crystal, case, method, remark, elastic stiffness coefficient c44 (Voigt notation) [GPa], elastic stiffness coefficient c55 (Voigt notation) [GPa], elastic stiffness coefficient c66 (Voigt notation) [GPa]
"polar orthorhombic (Pca21) ZrO2 with Gd on 6.25% of the cation sites, Si on 3.12% of the cation sites and compensating vacancies on 1.56% of the O sites", "stress-free, one quasi-random Zr29Gd2SiO63 cell, single domain, axis 1 the long one and 3 along the polarization as counted from fluorite", r2SCAN, not checked against measurements, 67, 58, 96
polar orthorhombic (Pca21) Hf0.5Zr0.5O2 with Ca on 6.25% of the cation sites and compensating vacancies on 3.12% of the O sites, "stress-free, one quasi-random Hf15Zr15Ca2O62 cell, single domain, axis 1 the long one and 3 along the polarization as counted from fluorite", LDA, not checked against measurements, 82, 79, 110
polar orthorhombic (Pca21) ZrO₂ with Sb on 18.8% of the cation sites and compensating vacancies on 4.69% of the O sites, "unstressed, one Zr₂₆Sb₆O₆₁ special quasi-random structure, single-domain, long axis labelled 1, positive 3 along the polarization relative to the fluorite parent phase", PBEsol, not checked against measurements, 69, 53, 86
polar Pca2₁ phase of HfO₂ with 6.25 cat.% Ca and 6.25 cat.% Mo, "unstressed, one Hf₂₈Ca₂Mo₂O₆₄ special quasi-random structure, single-domain, long axis labelled 1, positive 3 along the polarization relative to the fluorite parent phase", PBEsol, not checked against measurements, 82, 80, 117
polar orthorhombic (Pca21) ZrO₂ with Ba on 3.12% of the cation sites and compensating vacancies on 1.56% of the O sites, "(111) film, 0% biaxial strain, Zr₃₁BaO₆₃ SQS cell, single domain, axis 1 = long axis, axis 3 ∥ P (fluorite reference)", r2SCAN, not checked against measurements, 83, 77, 108
"polar orthorhombic (Pca21) ZrO2 with Ca on 3.12% of the cation sites, compensating vacancies on 1.56% of the O sites and uncompensated vacancies on 1.56% of the O sites", "stress-free, one quasi-random Zr31CaO62 cell, single domain, axis 1 the long one and 3 along the polarization as counted from fluorite", r²SCAN+rVV10, not checked against measurements, 81, 79, 110
polar orthorhombic (Pca21) HfO₂ with Mg on 6.25% of the cation sites and compensating vacancies on 3.12% of the O sites, "(001) film, 0% biaxial strain, Hf₃₀Mg₂O₆₂ SQS cell, single domain, axis 1 = long axis, axis 3 ∥ P (fluorite reference)", r²SCAN+rVV10, not checked against measurements, 81, 83, 112
polar orthorhombic (Pca21) Hf0.5Zr0.5O2 with Al on 6.25% of the cation sites and compensating vacancies on 1.56% of the O sites, "(001) film at +1% biaxial strain, one quasi-random Hf15Zr15Al2O63 cell, single domain, axis 1 the long one and 3 along the polarization as counted from fluorite", r²SCAN+rVV10, not checked against measurements, 73, 54, 91